Task: estimate the r²SCAN result for InGaS3 (No. 169).
Answer: net magnetization 0.00 Bohr magnetons per atom

Q: What does r²SCAN+rVV10 give for Zn2P2S6 (No. 12)?
A: The mass per unit volume is 3.23 g/cm³, the E_compound − E_competing phases is -3 meV atom⁻¹ and the crystal binding energy relative to isolated atoms is 3.42 eV atom⁻¹.
Experimentally, Zn2P2S6 (C2/m) has a density of 3.18 g/cm³ (monoclinic).

Task: estimate the r²SCAN+rVV10 result for NaZnPO4 (No. 14).
Answer: bulk modulus 55 GPa

Q: What does the study of adsorption in HSE06+D4 (starting from r²SCAN's structures) give for a Heusler Ni2ZrIn(110) slab (No. 225)?
A: The E_ads(H) from HSE06+D4 is -1.08 eV, the energy of adsorption of CO from the D4-corrected HSE06 hybrid functional is -2.56 eV and the E_ads(H) − E_ads(CO) (HSE06+D4) is 1.47 eV.

Task: estimate the r²SCAN result for Ca2Si5N8 (No. 9).
Answer: modulus of rigidity 97 GPa and Young modulus 246 GPa

Task: estimate the r²SCAN result for dilute-limit Os incorporation in Ir2B (No. 194).
Answer: ΔH_sol(Os) 0.33 eV, enthalpy of dissolution per Os atom at saturation 0.47 eV and ΔV_rel(Os) -0.4 Å3

Task: estimate the r²SCAN result for Zr2Cd3 (No. 139).
Answer: formation energy -0.14 eV atom⁻¹

Q: What does r²SCAN give for ScGa(BO3)2 (No. 148)?
A: The bulk modulus is 194 GPa.

Q: What does HSE give for N-Nb2O5?
A: The calculated bandgap is 3.04 eV.
Experimentally, Nb2O5 (U3O8 type) has a band gap of 3.3 eV.

Task: estimate the r²SCANh result for LaNiB3O7 (No. 67).
Answer: calculated lowest direct bandgap 4.55 eV, calculated band-gap energy (incl. SOC) 4.52 eV, mass per unit volume 5.23 g/cm³ and E_compound − E_competing phases -30 meV atom⁻¹

Q: What does r²SCAN give for a Zr2Ni3Si(20-21) slab (No. 194) (no spin)?
A: The surface energy σ is 2.17 J/m2.

Task: estimate the r²SCAN result for NiSnSe (No. 198).
Answer: calculated bandgap 0.00 eV

Q: What does r²SCAN+rVV10 give for a hexagonal Ta2N(20-21) slab (No. 162)?
A: The surface energy σ is 3.30 J/m2.

Task: estimate the r²SCAN, against HSE06's band edges result for Ni on Ge's site in ZnBeGe2N4 (I-4).
Answer: depth of the donor charge transition level from the CBM 2.82 eV, acceptor ionization energy ΔEA from the valence band edge 1.54 eV and deepest defect level measured from the nearest band edge 1.54 eV

Task: estimate the r²SCAN result for Dy2Pt3Si5 (Ibam).
Answer: bulk modulus 159 GPa

Task: estimate the r²SCAN result for Ca47TiSn16O16 (No. 139).
Answer: bulk modulus 61 GPa